Simulation summary

the reaction ZrCp2Cl2* → Zr(cyclo[CCHCHCHCH])CpCl2* + H* on Al-terminated D023-ZrAl3(110) was studied in RPBE//rev-vdW-DF2, where its intrinsic activation energy of the surface step, from the adsorbed reactant equals 1.16 eV and its apparent activation energy relative to the gas-phase reactant equals 1.15 eV.

Within HSE06 on r²SCAN geometries, an In atom (with a share of the trapped electrons; neighbours O at 2.10, 2.17, 2.20, 2.24 and 2.32 Å; nearest metal In at 2.86 Å; 1.98 Å from the defect) at an O vacancy with one H 2.6 Å away (charge -1; as H on metal; the missing O was bonded to 2 In and 2 Zn; the metals nearest to the vacant site are In at 1.6 Å, In at 2.0 Å, Zn at 2.2 Å, Zn at 2.3 Å and Ga at 3.4 Å) in amorphous InGaZnO4 of low density (5.24 g/cm³) (remark: such values missed their lab check, which had only other elements; a learned potential made the glass; metals trap two of the electrons, and in HSE06 such forms are almost never as stable as charge +1) is found to have a ¹¹⁵In NQCC (C_Q) of 191 MHz and an EFG asymmetry parameter η of 0.70.

Within HSE06, O-site N near the a-Al2O3/a-InGaZnO4 interface (layer: amorphous Al2O3, distance from interface 2: 1.4 Å, bonded atoms: 3 Al) (remark: one site in one model) is found to have an integrated spin density in charge state +4 of 1 μ_B, a length of the shortest bond formed by the N atom, with O, charge state +4 of 1.308 Å, an IAO partial charge on N (charge state +4) of 0.14 e and a largest atomic Hirshfeld spin population, on N, charge state +4 of 0.65 μ_B.

Within rev-vdW-DF2 on r²SCAN+rVV10 geometries, the reaction B-N + CH3OH → B-OCH3 + H-N of one molecule with one B-N bond in amorphous Si28B24N54C8H10 cell representing SiBCN with 8 at.% H (for one 1.51 Å bond taken as typical, between an attacked B with 2 N and 1 C nearest neighbours and a leaving N with 1 B and 2 Si at 124° and 140° to the bond) (remark: not checked against measurements; the glass is a bond-switching model; this glass's gap and easiest reactions may be those of defects) is found to have an energy of the unreacted molecule adjacent to the bond vs. the isolated molecule and guest-free glass of -0.58 eV.

the Al(CH3)F2 adsorbate on the Al/Ru-terminated RuAl(110) facet was studied in detailed balance with unit sticking on optB88-vdW//rev-vdW-DF2 (remark: the same calculation in rev-vdW-DF2 missed its lab check on binding energies), where its log10 k_des(200 °C) in s⁻¹ equals 0.4, its log10 k_des(300 °C) in s⁻¹ equals 3.4 and its log10 k_des(400 °C) in s⁻¹ equals 5.4.

An S atom (bonded to 2 C) of intact adsorbed thiophene on bare Ge(100), with buckled dimers (p(2×2)) (coverage 0.78 per nm²) was studied in r²SCAN ΔSCF on r²SCAN+rVV10 geometries (remark: its lab check passed, but had no case like this; less sure, as electrons probably drifted into a level that the hole pulls down), where its S 2p3/2 core ionization energy (relative to the vacuum level of the surface with no adsorbate, calibrated using one experimental peak) equals 167.47 eV.

An O atom (bonded to 1 In, 1 Ga and 1 Zn; 3.54 Å from the defect) at interstitial H (charge +1; as a hydroxyl; nearest metals Zn at 2.3 Å, Zn at 2.4 Å, Zn at 2.8 Å, Zn at 2.9 Å and In at 2.9 Å) in amorphous In-Ga-Zn oxide (In:Ga:Zn = 1:3:6) was studied in LAK on r²SCAN geometries (remark: such values missed their lab check; a learned potential made the glass), where its ¹⁷O quadrupole coupling constant (C_Q) equals 5.20 MHz.

Osmium impurity atoms dissolved in Ni2Si (space group Pnma, orthorhombic) (rich limits from the elemental reference phases or the onset of spontaneous vacancy formation, neglecting secondary compound phases) was studied in RPBE on r²SCAN geometries (remark: the same calculation in r2SCAN missed its lab check), where its Q (V_Ni mechanism, equilibrium, Ni-rich, from the most stable site) equals 2.55 eV and its equilibrium activation energy Q for diffusion via Ni vacancies in the Si-rich limit, measured from its lowest-energy site equals 1.78 eV.

the reaction CH3CH2OH* → CH2CH2OH* + H* on Rh(111) precovered with 3.0 PF3 per nm² (1.01 nm² cell) was studied in optB88-vdW//rev-vdW-DF2 (remark: not checked against measurements), where its ΔE_rxn (species adsorbed separately) equals 0.08 eV.

Within r²SCAN+rVV10, F-terminated bixbyite Y2O3(111) (fluorinated, 3.1 bridging F nm⁻²) with an additional 4.1 HF nm⁻² adsorbed (1.94 nm² surface cell) (remark: a rebuilt layer, which a real surface needn't reach) is found to have a q_H from Bader charge analysis, averaged over added H with 1 O in the first coordination shell of 0.57 e and a mean length of the H-O bonds formed by added H with O coordination number 1 of 0.963 Å.

The recoil ejection of HfBr from the surface of a-HfO2 carrying 6.7 OH nm⁻², 0.8 nm⁻² of which were then replaced by Br (15.79 eV recoil of HfBr as a whole along the outward surface normal, 6 Hf-O bonds to the surface, Hf 2.37 Å below the highest atom, 1.19 nm² cell, 0 K, single trajectory, departing fragment = kicked atoms plus any ligands still attached, minus any atoms that broke away) was studied in r²SCAN molecular dynamics (remark: may be off, as the trajectory didn't conserve energy well; a learned potential made the glass), where its restoring force on the departing fragment at 150.11 fs equals 1.65 eV/Å, its restoring force on the departing fragment at 184.43 fs equals -2.01 eV/Å, its restoring force on the departing fragment at 214.43 fs equals -0.24 eV/Å, its restoring force on the departing fragment at 243.85 fs equals 0.35 eV/Å and its restoring force on the departing fragment at 274.93 fs equals 3.12 eV/Å.

An O atom (bonded to C, and to Al of the surface; O-C 1.33 Å, O-surface Al 1.77 Å; one of 2 alike) of intact adsorbed Mo(CO)6 on bare AlN(10-10) surface (coverage = 1.08/nm2) was studied in r²SCAN on r²SCAN+rVV10 geometries (remark: a bond of the surface opens), where its ground-state Bader charge of O equals -1.38 e, its q_Bader(O) with the core hole (hole charge included) equals -0.81 e, its number of electrons gained by the adsorbate on core-hole formation from Bader analysis, which overestimates the charge transfer equals 0.29 and its spread of initial-state O 1s binding-energy shifts over like sites (maximum minus minimum) equals 0.34 eV.